Task: estimate the LAK with a full core hole on r²SCAN geometries result for an O atom (neighbours In at 2.08 Å (which has 6 O), In at 2.15 Å (5 O), In at 2.16 Å (5 O), In at 2.26 Å (6 O)) in amorphous In2O3 (defect-free, quenched sample 1, 1 eV broadening, energy scale calibrated to ZnO's measured peak) (remark: not checked against measurements; a learned potential made the glass).
Answer: peak cross-section of the O K-edge absorption (1st of 2 peaks) 0.95 Mb and peak cross-section of the O K-edge absorption (2nd of 2 peaks) 1.00 Mb

Q: What does LAK with a full core hole on r²SCAN geometries give for an O atom (neighbours Ga at 1.84 Å (which has 4 O), Ga at 1.87 Å (4 O), Zn at 1.97 Å (4 O)) in amorphous InGaZnO4 generated with a cooling rate of 3 K/ps (quenched sample no. 4, free of defects, convolved with a 1 eV broadening function, energies calibrated on the observed peak of ZnO) (remark: not checked against measurements; a learned potential made the glass)?
A: The peak cross-section of the O K-edge absorption (the only peak) is 1.10 Mb.

Task: estimate the r²SCAN with a full core hole result for an O atom (neighbours In at 2.13 Å (which has 6 O), In at 2.16 Å (5 O), In at 2.27 Å (5 O), In at 2.28 Å (6 O)) in amorphous In-Ga-Zn oxide (In:Ga:Zn = 5:1:3) (defect-free, quenched sample 4, 1 eV broadening, energy scale calibrated to ZnO's measured peak) (remark: not checked against measurements; a learned potential made the glass).
Answer: peak cross-section of the O K-edge absorption (1st of 2 peaks) 1.31 Mb and peak cross-section of the O K-edge absorption (2nd of 2 peaks) 0.83 Mb

Q: What does LAK with a full core hole on r²SCAN geometries give for an O atom (neighbours In at 2.03 Å (which has 5 O), In at 2.05 Å (6 O), In at 2.08 Å (6 O)) in amorphous In-Ga-Zn oxide (In:Ga:Zn = 3:1:2) (defect-free, quenched sample 3, 1 eV broadening, energy scale calibrated to ZnO's measured peak) (remark: not checked against measurements; a learned potential made the glass)?
A: The peak cross-section of the O K-edge absorption (1st of 3 peaks) is 1.12 Mb, the peak cross-section of the O K-edge absorption (2nd of 3 peaks) is 0.65 Mb and the peak cross-section of the O K-edge absorption (3rd of 3 peaks) is 0.38 Mb.

Task: estimate the LAK with a full core hole on r²SCAN geometries result for an O atom (neighbours In at 2.02 Å (which has 5 O), In at 2.06 Å (5 O), In at 2.32 Å (6 O)) in amorphous In-Ga-Zn-O (In:Ga:Zn = 2:2:1) (quenched sample no. 3, free of defects, convolved with a 1 eV broadening function, energies calibrated on the observed peak of ZnO) (remark: not checked against measurements; a learned potential made the glass).
Answer: peak cross-section of the O K-edge absorption (1st of 2 peaks) 0.99 Mb and peak cross-section of the O K-edge absorption (2nd of 2 peaks) 0.53 Mb

Q: What does LAK with a full core hole on r²SCAN geometries give for an O atom (neighbours Zn at 1.86 Å (which has 4 O), Zn at 1.89 Å (4 O), In at 2.08 Å (5 O)) in amorphous In-Ga-Zn-O (In:Ga:Zn = 1:1:4) (quenched sample no. 4, free of defects, convolved with a 1 eV broadening function, energies calibrated on the observed peak of ZnO) (remark: not checked against measurements; a learned potential made the glass)?
A: The peak cross-section of the O K-edge absorption (1st of 3 peaks) is 0.83 Mb, the peak cross-section of the O K-edge absorption (2nd of 3 peaks) is 0.85 Mb and the peak cross-section of the O K-edge absorption (3rd of 3 peaks) is 0.35 Mb.

Task: estimate the r²SCAN with half a core hole result for an O atom (neighbours Ga at 1.81 Å (which has 5 O), Ga at 1.84 Å (4 O), Ga at 1.88 Å (5 O)) in amorphous Ga2O3 (defect-free, quenched sample 1, 1 eV broadening, energy scale calibrated to ZnO's measured peak) (remark: not checked against measurements; a learned potential made the glass).
Answer: peak cross-section of the O K-edge absorption (1st of 2 peaks) 0.71 Mb and peak cross-section of the O K-edge absorption (2nd of 2 peaks) 1.69 Mb

Q: What does r²SCAN with a full core hole give for an O atom (neighbours Zn at 1.99 Å (which has 4 O), In at 2.14 Å (6 O), In at 2.23 Å (6 O), In at 2.35 Å (6 O)) in amorphous In-Ga-Zn-O (In:Ga:Zn = 3:1:1) (quenched sample no. 2, free of defects, convolved with a 1 eV broadening function, energies calibrated on the observed peak of ZnO) (remark: not checked against measurements; a learned potential made the glass)?
A: The peak cross-section of the O K-edge absorption (1st of 3 peaks) is 1.03 Mb, the peak cross-section of the O K-edge absorption (2nd of 3 peaks) is 0.95 Mb and the peak cross-section of the O K-edge absorption (3rd of 3 peaks) is 0.59 Mb.

Q: What does r²SCAN with a full core hole give for an O atom (neighbours Ga at 1.85 Å (which has 4 O), Ga at 1.97 Å (5 O), In at 2.10 Å (5 O)) in amorphous In-Ga-Zn-O (In:Ga:Zn = 1:2:1) (quenched sample no. 2, free of defects, convolved with a 1 eV broadening function, energies calibrated on the observed peak of ZnO) (remark: not checked against measurements; a learned potential made the glass)?
A: The peak cross-section of the O K-edge absorption (1st of 2 peaks) is 0.90 Mb and the peak cross-section of the O K-edge absorption (2nd of 2 peaks) is 1.12 Mb.

Q: What does r²SCAN with half a core hole give for an O atom (neighbours Ga at 1.80 Å (which has 4 O), Zn at 1.91 Å (4 O), Zn at 1.95 Å (4 O)) in amorphous In-Ga-Zn oxide (In:Ga:Zn = 1:1:2) (defect-free, quenched sample 2, 1 eV broadening, energy scale calibrated to ZnO's measured peak) (remark: not checked against measurements; a learned potential made the glass)?
A: The peak cross-section of the O K-edge absorption (1st of 2 peaks) is 1.12 Mb and the peak cross-section of the O K-edge absorption (2nd of 2 peaks) is 0.95 Mb.

Q: What does LAK with a full core hole on r²SCAN geometries give for an O atom (neighbours Ga at 1.89 Å (which has 4 O), Zn at 1.98 Å (4 O), Zn at 2.01 Å (4 O), Zn at 2.03 Å (5 O)) in amorphous In-Ga-Zn-O (In:Ga:Zn = 4:2:3) (quenched sample no. 2, free of defects, convolved with a 1 eV broadening function, energies calibrated on the observed peak of ZnO) (remark: not checked against measurements; a learned potential made the glass)?
A: The peak cross-section of the O K-edge absorption (the only peak) is 1.04 Mb.

Task: estimate the LAK with a full core hole on r²SCAN geometries result for an O atom (neighbours Ga at 1.80 Å (which has 4 O), In at 2.13 Å (6 O), In at 2.14 Å (6 O)) in amorphous In-Ga-Zn-O (In:Ga:Zn = 4:1:1) (quenched sample no. 4, free of defects, convolved with a 1 eV broadening function, energies calibrated on the observed peak of ZnO) (remark: not checked against measurements; a learned potential made the glass).
Answer: peak cross-section of the O K-edge absorption (1st of 2 peaks) 1.17 Mb and peak cross-section of the O K-edge absorption (2nd of 2 peaks) 0.91 Mb